Calculated properties

MoO₄Zr (100) [Cmmm], slab thickness = 13.4 Å | HISS | largest local magnetic moment (spin contribution): 1.252 Bohr magnetons
CuSc₅Se₈ [F-43m] | PBEsol | theoretical bandgap energy: 0.78 eV
Mg₅STe₄ [I-4m2] | GLLB-SC | theoretical bandgap energy: 4.25 eV
GaMg₁₄Mn [P-6m2], neutral nitrogen interstitial (Nᵢ), supercell of 48 atoms | HSE12 | largest local magnetic moment (spin contribution): 4.681 Bohr magnetons
AgF₄La (101) [P4/mmm], slab thickness = 9.9 Å | HSE06 | theoretical E_g^dir: 4.837 eV
BaV₂O₆ (barium metavanadate) [C2/m], (010)-oriented surface, slab thickness = 7.5 Å | PBEsol | theoretical bandgap energy: 2.99 eV
Ir₂NiRu₃ (11-20) [P3m1], slab thickness = 4.0 Å | r2SCAN | average nearest-neighbour interatomic distance: 2.432 Å | height difference between the highest and lowest nuclei in the film: 2.470 Å | min. internuclear distance: 2.356 Å
MnAu4Ag [P4/mmm], (101) surface, 9.4 Å film | r2SCAN+rVV10 (remark: not the ground state) | largest local magnetic moment (spin contribution): 4.356 Bohr magnetons
Co₄Rh₃ (11-20) [R3m], slab thickness = 6.5 Å | PBEsol | average nearest-neighbour interatomic distance: 2.413 Å | height difference between the highest and lowest nuclei in the film: 5.144 Å | min. internuclear distance: 2.301 Å
YRu2CP [C2/c], Ca substituting for Y, 1 in 6 | HSE06 | substitutional energy: 1.36 eV
As₂Ga₂In₆PSb₅ [Cm] | r2SCAN | ΔE_mix vs. Pm GaIn₃P₃As and Pm GaIn₃Sb₃As: 17.27 meV/atom
Pd₆SiZn (100) [I4/mmm], slab thickness = 8.1 Å | r2SCAN | average nearest-neighbour interatomic distance: 2.547 Å | height difference between the highest and lowest nuclei in the film: 6.823 Å | min. internuclear distance: 2.389 Å